Calculated properties

PtSeS on Mo0.25W0.75Te2 | HSE06 with r2SCAN's spin-orbit shift | calculated energy gap of Mo₀.₂₅W₀.₇₅Te₂: 1.22 eV | calculated energy gap of PtSeS: 2.11 eV
Bi2Te2Se on SnSe2 | HSE06 with r2SCAN's spin-orbit shift | calculated energy gap of SnSe₂: 1.45 eV